Calculations on orthorhombic Pt1 Sn2 in Pnnm, no. 58 with r2SCAN meta-GGA yield an E_f of -0.41 eV/atom.

Calculations on orthorhombic In1 Sn1 Y2 in Amm2, no. 38 with r2SCAN meta-GGA yield a R(450 nm) of 40 %, a R(550 nm) of 42 %, a R(633 nm) of 43 % and a R(650 nm) of 42 %.

With r2SCAN meta-GGA, we obtain for monoclinic Ba1 Mn1 S3 in C2/c, no. 15 an average QTAIM charge of Ba of 1.55 e, an average QTAIM charge of Mn of 1.34 e and an average QTAIM charge of S of -0.96 e.

Calculations on orthorhombic Mn1 S5 Sr2 Zr1 in Cmc21, no. 36 with r²SCAN shifted to the HSE06 gap yield a refractive index along the a axis at 589 nm of 2.78, a nb(589 nm) of 2.79 and a refractive index along the c axis at 589 nm of 2.59.